w-AlN, complex of a zinc dopant on an aluminum site and a magnesium dopant on an aluminum site, charge -1, spin 1/2, about Cs symmetry, nucleus: Al with 4 N at 1.85 to 1.91 Å, 2.97 Å from the atom with the most spin / r²SCAN on HSE06 geometries / ²⁷Al nuclear quadrupole coupling constant (NQCC) -4.09 MHz / local spin population from Voronoi analysis -0.004 electrons
tetragonal ZrSiO4 (No. 141), complex of an oxygen vacancy defect and an aluminum dopant on a silicon site, charge 0, spin 1/2, about Cs symmetry, nucleus: Al with 3 O at 1.71 to 1.72 Å, part of the defect and with the most spin / PBEsol on HSE06 geometries / ²⁷Al nuclear quadrupole coupling constant (NQCC) 14.3 MHz / local spin population from Voronoi analysis 0.369 electrons
alpha-Al2O3 (R-3c), Hf on Al's site next to Zn on Al's site, charge -1, spin 1/2, about C1 symmetry, nucleus: Al with 6 O at 1.78 to 2.01 Å, 3.63 Å from the atom with the most spin / DFT-HSE06 / ²⁷Al nuclear quadrupole coupling constant (NQCC) -6.77 MHz / quadrupolar asymmetry parameter ηQ 0.36 / local spin population from Voronoi analysis 0.006 electrons / integrated s spin density inside the atomic PAW sphere 0.003 electrons / p-orbital spin population in the atom's PAW sphere 0.002 electrons / Nd↑ − Nd↓ in the atom's PAW sphere 0.001 electrons
monoclinic Ga2O3, complex of a beryllium dopant on a gallium site and an aluminum dopant on a gallium site, charge +1, spin 1, on the Ga site with 4 O at a mean 1.84 Å and the Ga site with 6 O at a mean 2.00 Å, about C1 symmetry, nucleus: Al with 6 O at 1.89 to 2.00 Å, part of the defect, 4.58 Å from the atom with the most spin / PBEsol on HSE06 geometries / ²⁷Al nuclear quadrupole coupling constant (NQCC) 2.21 MHz / local spin population from Voronoi analysis 0.000 electrons
4H-SiC (P63mc), Al on Si's site next to Sc on Si's site, 4H polytype, charge -1, spin 1/2, on the hexagonal site of Si and the quasi-cubic site of Si, about Cs symmetry, nucleus: Al with 4 C at 1.95 to 1.99 Å, part of the defect, 1.99 Å from the atom with the most spin / r²SCAN on HSE06 geometries / ²⁷Al nuclear quadrupole coupling constant (NQCC) 5.77 MHz / local spin population from Voronoi analysis 0.005 electrons
wurtzite GaN, complex of a manganese dopant on a gallium site and an aluminum dopant on a gallium site, charge 0, spin 2, about Cs symmetry, nucleus: Al with 4 N at 1.87 to 1.90 Å, part of the defect, 3.2 Å from the atom with the most spin / r²SCAN on HSE06 geometries / ²⁷Al nuclear quadrupole coupling constant (NQCC) 0.53 MHz / local spin population from Voronoi analysis 0.009 electrons
hexagonal La2O3, complex of an aluminum dopant on a lanthanum site and an aluminum dopant on a lanthanum site, charge +1, spin 1/2, about C1 symmetry, nucleus: Al with 4 O at 1.77 to 1.85 Å and 1 Al at 2.65 Å, part of the defect, 3.35 Å from the atom with the most spin / DFT-HSE06 / ²⁷Al nuclear quadrupole coupling constant (NQCC) 11.6 MHz / quadrupolar asymmetry parameter ηQ 0.18 / local spin population from Voronoi analysis -0.003 electrons / p-orbital spin population in the atom's PAW sphere -0.001 electrons
m-ZrO2, complex of fluorine at an interstitial site and an aluminum dopant on a zirconium site, charge -1, spin 1/2, about C1 symmetry, nucleus: Al with 5 O at 1.83 to 2.14 Å, part of the defect, 3.62 Å from the atom with the most spin / DD-PBE0 on HSE06 geometries (remark: this charge is never the stable one) / ²⁷Al nuclear quadrupole coupling constant (NQCC) 6.80 MHz / local spin population from Voronoi analysis 0.000 electrons
rutile TiO2 (No. 136), complex of a fluorine dopant on an oxygen site and an aluminum dopant on a titanium site, charge -1, spin 1/2, about C1 symmetry, nucleus: Al with 5 O at 1.87 to 1.95 Å and 1 F at 1.91 Å, part of the defect, 3.48 Å from the atom with the most spin / PBEsol on HSE06 geometries / ²⁷Al nuclear quadrupole coupling constant (NQCC) -4.38 MHz / local spin population from Voronoi analysis 0.000 electrons